Simulation summary

crystal & space group & system & theory & remark & result \\
\hline
PdIn & Pm-3m & - & BLYP & - & density of states within about 0.2 eV of the Fermi level 0.369 states/eV per atom; mean Fermi velocity 9.939 10⁵ m/s \\
monoclinic ordered Si0.5Ge0.125Sn0.375 & P2, No. 3 & V_Si× center (site 2 of 3), 32-atom cell, from the pure elements & AM05 & doubtful: it includes the strain energy of another functional's geometry & defect formation energy 1.55 eV \\
tetragonal ScHfRu2 & P4/mmm, No. 123 & - & PBE & - & bulk modulus 168 GPa \\
tetragonal NiCuAl2(110) surface & P4/mmm, No. 123 & 6.2 Å film & MACE-MPA-0 (machine-learned potential) & - & surface energy 1.23 J/m2 \\